| Crystal | System | Method | Bader charge of Ga (mean over 2 atoms 4.1 Å from the defect's centre) [e] | Bader charge of O (mean over 2 atoms 4.7 Å from the defect's centre) [e] |
|---|---|---|---|---|
| monoclinic gallium(III) oxide | nearest-neighbor In_Ga–In_Ga pair, charge state 0, at the Ga site coordinated by 6 O at 1.94–2.07 Å | r2SCAN meta-GGA | 2.00 | -1.30 |